First-principles data

Compound, Symmetry, System, Method, Remark, Result
3R-AgRhO2 (01-12) surface, -, "outermost layer O, subsurface AgRh, from the bulk band edges", DFT (r2SCAN), -, ionization energy 4.97 eV
ZnBe2S3, Fdd2, "Pm incorporated on the Zn sublattice, in the growth that favours it most", r2SCAN with HSE06 band edges, further charges may be stable, formation energy with Fermi level in mid gap 2.45 eV
C18H20CuN4O6, P-1, "(010) surface, ending in H over O (out of COH), N, H, C, CH (out of COH), CH, C and C, from the bulk band edges", hybrid DFT (HSE06), -, electron affinity 2.20 eV
CuInSiS4 (1 1 2) surface, I-4, "outermost layer S, subsurface CuInSi, from the bulk band edges", DFT (r2SCAN), -, ionization energy 6.02 eV
ScSiTe3, P-31m, "Te vacancy, in the growth that favours it most", r2SCAN+rVV10 with HSE06 band edges, -, formation energy with Fermi level at valence band top (charge +2) 1.33 eV; formation energy with Fermi level at valence band top (charge +1) 1.86 eV; formation energy with Fermi level at valence band top (charge 0) 2.18 eV
K3MnCrO8, R3m, "P on Cr's site, in equilibrium with the phases into which the crystal would decompose", r2SCAN with HSE06 band edges, further charges may be stable, formation energy with Fermi level in mid gap 0.69 eV
PdAu4, C2/m, "(110) surface, ending in Au over Au and Pd", DFT (r2SCAN), -, work function 5.11 eV
Mg2CdZnSe4, I-42m, Mg on Zn's site, DD-RSH-CAM, further charges may be stable, transition level above valence band (+2/0) 0.14 eV; transition level below conduction band (+2/0) 3.31 eV
CaMg4Au, Pmma, "(001) surface, ending in Ca over 2 Mg", DFT (r2SCAN), -, work function 2.98 eV
CaAlO(BO3), Ccc2, Ce incorporated on the Ca sublattice, r2SCAN with HSE06 band edges, further charges may be stable, emission width at 300 K (electron capture at charge +2) 0.76 eV
Ag2HgGeTeS3, Cm, "S vacancy, site 4b at 0.35 0.28 0.23", DD-RSH-CAM, further charges may be stable, transition level above valence band (+2/0) 0.32 eV; transition level below conduction band (+2/0) 0.65 eV
Ga0.75Cu0.25N, P6_3mc, random alloy, DFT (r2SCAN), -, mixing energy 85.7 meV/atom; interaction parameter 0.914 eV per shared site; net spin moment 0.15 μB/atom; density 6.03 g/cm³; volume above Vegard's law 1.2 %
Zn3Sb4O6F6 (1 1 0) surface, I-43m, "outermost layer F (out of O2F2), subsurface Zn2F2, from the bulk band edges", hybrid DFT (HSE06), -, ionization energy 8.38 eV
Ba2In5P5, Pnma, "interstitial H, in the growth that favours it most", r2SCAN+rVV10 with HSE06 band edges, further charges may be stable, formation energy with Fermi level in mid gap 0.83 eV
CoTi2S4, C2/m, "neutral S vacancy, site 4i at 0.38 0 0.71, S-rich", DFT (r2SCAN), -, formation energy 3.27 eV
BaAl4O7 (1 1 0) surface, C2/c, "outermost layer AlO, subsurface O, from the bulk band edges", hybrid DFT (HSE06), -, ionization energy 6.36 eV
BiSbSe3 (1 0 2) surface, Pnma, "outermost layer Se, subsurface Bi", r2SCAN+rVV10, -, empty surface states below conduction bottom 0.17 eV; tensile surface stress averaged over directions 0.2 N/m
TlGeS2, Pnma, "Br incorporated on the S sublattice, site 4c at 0.01 0.25 0.92, in the growth that favours it most", r2SCAN+rVV10 with HSE06 band edges, -, formation energy with Fermi level in mid gap 0.55 eV
C12H16CaK2N12O16, C2/m, "O vacancy, site 4h at 0 0.39 0.5", r2SCAN+rVV10 with HSE06 band edges, further charges may be stable, emission width at 300 K (electron capture at charge +1) 1.31 eV
hexagonal La2O3, -, Y incorporated on the La sublattice adjacent to N incorporated on the O sublattice, DFT (r2SCAN), the host may rearrange around N_O–Y_La(+2), transition level above valence band (+2/0) 1.24 eV
α-Al2O3, R-3c, N on O's site next to interstitial Cu, hybrid DFT (HSE06), -, binding energy (positive if they attract) (Fermi level at mid-gap) 1.07 eV; binding energy (positive if they attract) (between neutral defects) 5.84 eV
Tm3PbC, Pm-3m, "Pb and Tm on each other's sites, charge: 0", DFT (r2SCAN), -, energy to exchange two nearby atoms 5.70 eV
Pb2ZrTiO6, R3m, "Cr incorporated on the Pb sublattice, site 3a at 0 0 0", r2SCAN with HSE06 band edges, further charges may be stable, unpaired electrons (charge +4) 0.00; unpaired electrons (charge +3) 1; unpaired electrons (charge +1) 3; unpaired electrons (charge 0) 4; unpaired electrons (charge -1) 3
MgCd2S3, Imm2, "F incorporated on the S sublattice, site 2b at 0 0.5 0.27", r2SCAN with HSE06 band edges, further charges may be stable, transition level above valence band (+1/-1) 2.33 eV; transition level below conduction band (+1/-1) 0.45 eV
LiYW2O8 (1 0 0) surface, P2/c, "outermost layer O, subsurface a half layer of Li and O, from the bulk band edges", DFT (r2SCAN), -, ionization energy 7.57 eV
Na2CrO4 (0 1 0) surface, Cmcm, "outermost layer a half layer of O, subsurface Na", DFT (r2SCAN), -, filled surface states above valence top 0.28 eV; tensile surface stress averaged over directions 0.4 N/m
Ag2TiF6, P4_2/mnm, F self-interstitial, r2SCAN with HSE06 band edges, "further charges may be stable; Its formation energy is below zero at every Fermi level, so either the crystal takes up this defect in bulk, or a competing phase that would limit it isn't listed", unpaired electrons (charge 0) 1; unpaired electrons (charge -1) 0.00
Mg2SiO4 (10-10) surface, P-3m1, "outermost layer a half layer of Mg, subsurface 2 O", DFT (r2SCAN), -, surface energy 1.84 J/m2
Cr2NiB2, Immm, "neutral B vacancy, B-rich", DFT (r2SCAN), -, unrelaxed formation energy 2.12 eV
CuAl3As2Se2, P-4m2, self-trapped hole, DFT (r2SCAN), no self-trapped carrier was found, trapping energy 0.00 eV
HfSiO4, I4_1/amd, Ti incorporated on the Hf sublattice adjacent to F incorporated on the O sublattice, hybrid DFT (HSE06), some electrons of F_O–Ti_Hf(-4) may be the host's own, transition level above valence band (-3/-4) 7.14 eV; transition level below conduction band (-3/-4) 0.10 eV
Ga4SnO8 (2 0 -1) surface, C2/m, "outermost layer O, subsurface Ga", DFT (r2SCAN), -, surface energy 0.83 J/m2